DFT results

amorphous Hf0.5Zr0.5O2 on amorphous SiO2, mean line of the regular O atoms inside the amorphous SiO2 in a stack | PBEsol ΔSCF on HSE06 geometries (remark: one small model of the interface; includes this model's interface dipole) | O 1s core-electron binding energy shift (ΔCEBE), with the a-Hf0.5Zr0.5O2 interior average set to zero 1.84 eV
a-InGaZnO (In:Ga:Zn = 4:2:3), O atom (neighbours In at 2.16 Å (which has 5 O), In at 2.17 Å (6 O), In at 2.20 Å (6 O), In at 2.26 Å (6 O)), pristine, quenched model 2 | HSE06 ΔSCF on r2SCAN geometries (remark: not checked against measurements; a learned potential made the glass) | ΔBE(O 1s) relative to the O mean in the defect-free film -0.57 eV
Si(100)-(2×1), with one NH2 and one H on each dimer, and every NH2 on the same side of the row, O atom (in C2H4O2; bonded to C, and to Si of the surface) of reacted acetic acid (inserted into a surface Si-Si bond), coverage 0.85 per nm² | HSE06 ΔSCF on r2SCAN+rVV10 geometries (remark: not checked against measurements; other products may be lower) | O 1s binding energy shift relative to O bonded to C in gas-phase AcOH -2.40 eV
amorphous Ga-Zn-O with Ga:Zn = 2:1, O atom (neighbours Ga at 1.89 Å (which has 4 O), Ga at 1.91 Å (4 O), Ga at 1.96 Å (5 O); 2.47 Å from the defect) at an O vacancy (charge +2; the missing O was bonded to 3 Ga; nearest metals Ga at 2.2 Å, Ga at 2.2 Å, Ga at 2.8 Å, Ga at 3.3 Å and Zn at 3.4 Å) | r2SCAN ΔSCF (remark: not checked against measurements; a learned potential made the glass; includes a lasting rearrangement of the glass; without the cell's charged background, about 0.2 eV higher per unit of positive charge) | ΔBE(O 1s) relative to the O mean in the defect-free film 0.18 eV
bare wurtzite ZnO(10-10), O atom (in MoO2; bonded to Mo, and to Zn of the surface; one of 2 alike) of the adsorbed product of the step MoO2Cl* → MoO2* + Cl* (earlier: MoO2Cl2 dissociates at its bond to Cl), coverage 0.75 per nm² | PBEsol ΔSCF on r2SCAN+rVV10 geometries (remark: not checked against measurements; the product may have lower forms) | O 1s binding energy shift relative to O bonded to Mo in gas-phase MoO2Cl2 -3.15 eV
a-InGaZnO (In:Ga:Zn = 5:1:3), O atom (neighbours Zn at 1.96 Å (which has 4 O), In at 2.04 Å (5 O), In at 2.15 Å (5 O), In at 2.41 Å (6 O)), pristine, quenched model 4 | r2SCAN ΔSCF (remark: not checked against measurements; a learned potential made the glass) | ΔBE(O 1s) relative to the O mean in the defect-free film 0.05 eV
amorphous SiO2 on amorphous InGaZnO4 (model 2), O atom (bonded to 1 Ga at 1.84 Å and 2 In at 2.04 to 2.15 Å; 0.6 Å into the amorphous InGaZnO4 from the interface) in a stack | PBEsol ΔSCF on HSE06 geometries (remark: atoms' shifts narrowly missed their lab check; one small model of the interface) | O 1s core-electron binding energy shift (ΔCEBE), with the a-InGaZnO4 interior average set to zero 0.02 eV | O 1s binding energy shift without final-state screening, measured from the average line inside the amorphous InGaZnO4 -0.23 eV | screening contribution to the O 1s binding energy shift relative to the average in the amorphous InGaZnO4 interior 0.25 eV
amorphous InGaZnO4, O atom (of a hydroxyl; neighbours Ga at 1.84 Å (which has 4 O), In at 2.13 Å (5 O); H at 1.055 Å; 1.05 Å from the defect) at an O vacancy holding two H (charge +2; as one H on metal and a hydroxyl; the missing O was bonded to 3 In; nearest metals In at 2.0 Å, In at 2.1 Å, In at 2.3 Å, Zn at 3.1 Å and In at 3.2 Å) | r2SCAN ΔSCF (remark: a learned potential made the glass; without the cell's charged background, about 0.2 eV higher per unit of positive charge) | ΔBE(O 1s) relative to the O mean in the defect-free film 1.14 eV
monoclinic HfO2(001) between TaN(001) electrodes, O atom (bonded to 3 Hf at 2.11 to 2.53 Å and 1 Ta at 2.23 Å; 2.2 Å into the monoclinic HfO2(001) from the electrode's outer plane) in a stack | r2SCAN ΔSCF (remark: atoms' shifts narrowly missed their lab check; one small model of the interface; the stack has a lower, rebuilt form; the shift's zero is unsure by a few tenths of an eV) | core-level shift (CLS) of O 1s from its mean binding energy in (001)-oriented monoclinic HfO2 between 3 and 5.5 Å from the metal 0.30 eV
a-InGaZnO (In:Ga:Zn = 10:1:1), O atom (of a hydroxyl; neighbours In at 2.13 Å (which has 6 O), In at 2.25 Å (6 O), In at 2.34 Å (6 O); H at 1.008 Å; 1.01 Å from the defect) at interstitial H (charge +1; as a hydroxyl; nearest metals Zn at 2.2 Å, In at 2.6 Å, In at 2.7 Å, In at 2.8 Å and In at 2.9 Å) | HSE06 ΔSCF on r2SCAN geometries (remark: a learned potential made the glass; without the cell's charged background, about 0.2 eV higher per unit of positive charge) | ΔBE(O 1s) relative to the O mean in the defect-free film 1.49 eV
a-La2O3/a-HfO2 stack, O atom (bonded to 3 Hf at 1.96 to 2.11 Å; 5.3 Å into the amorphous HfO2 from the interface) in a stack | PBEsol ΔSCF on HSE06 geometries (remark: atoms' shifts narrowly missed their lab check; one small model of the interface; includes this model's interface dipole) | O 1s core-electron binding energy shift (ΔCEBE), with the a-La2O3 interior average set to zero 1.50 eV | O 1s binding energy shift without final-state screening, measured from the average line inside the amorphous La2O3 1.07 eV | screening contribution to the O 1s binding energy shift relative to the average in the amorphous La2O3 interior 0.43 eV
amorphous In-Ga-Zn oxide (In:Ga:Zn = 4:1:1), O atom (of a hydroxyl; neighbours In at 2.12 Å (which has 6 O), In at 2.12 Å (5 O), In at 2.38 Å (6 O); H at 0.978 Å; 0.98 Å from the defect) at interstitial H (charge +1; as a hydroxyl; nearest metals In at 2.3 Å, In at 2.6 Å, Zn at 2.6 Å, In at 2.6 Å and In at 2.8 Å) | r2SCAN ΔSCF (remark: a learned potential made the glass; without the cell's charged background, about 0.2 eV higher per unit of positive charge) | ΔBE(O 1s) relative to the O mean in the defect-free film 1.63 eV
monoclinic zirconia, Mg-H pair (Mg_Zr–H_i), charge -1, atom: O with 1 H at 0.99 Å, 2 Zr at 2.16 to 2.26 Å, 1 Mg at 2.24 Å and 1 O at 2.62 Å, 1.0 Å from the defect | PBEsol ΔSCF on r2SCAN geometries (remark: such values missed their lab check) | O 1s binding energy shift with respect to the corresponding site in the pristine bulk 1.20 eV | O 1s XPS chemical shift vs. the mean of all oxygen sites in the defect-free crystal 0.98 eV
HfZrO4 (Pc), Ga on Hf's site next to Si on Hf's site, polar orthorhombic phase, Hf and Zr in alternate (001) planes, charge -1, atom: O with 1 Si at 1.66 Å, 1 Ga at 1.93 Å and 1 Zr at 2.23 Å, 1.7 Å from the defect | PBEsol ΔSCF on r2SCAN geometries (remark: such values missed their lab check) | O 1s binding energy shift with respect to the corresponding site in the pristine bulk 0.86 eV | O 1s XPS chemical shift vs. the mean of all oxygen sites in the defect-free crystal 0.63 eV
amorphous In-Zn-O with In:Zn = 1:3, O atom (neighbours Zn at 1.90 Å (which has 4 O), Zn at 1.92 Å (4 O), Zn at 2.01 Å (4 O), In at 2.36 Å (6 O); H at 2.27 Å; 2.27 Å from the defect) at interstitial H (charge -1; as H on metal; nearest metals Zn at 1.6 Å, Zn at 1.7 Å, In at 2.7 Å, Zn at 2.7 Å and In at 2.8 Å) | r2SCAN ΔSCF (remark: not checked against measurements; a learned potential made the glass; usually not the lowest form at this charge; without the cell's charged background, about 0.2 eV higher per unit of positive charge) | ΔBE(O 1s) relative to the O mean in the defect-free film -0.20 eV
a-InGaZnO (In:Ga:Zn = 5:1:6), O atom (of a hydroxyl; neighbours Zn at 2.05 Å (which has 4 O), In at 2.10 Å (6 O), In at 2.54 Å (6 O); H at 0.971 Å; 0.97 Å from the defect) at interstitial H (charge +1; as a hydroxyl; nearest metals Zn at 2.2 Å, Zn at 2.5 Å, In at 2.6 Å, In at 2.7 Å and Ga at 2.9 Å) | HSE06 ΔSCF on r2SCAN geometries (remark: a learned potential made the glass; without the cell's charged background, about 0.2 eV higher per unit of positive charge) | ΔBE(O 1s) relative to the O mean in the defect-free film 1.86 eV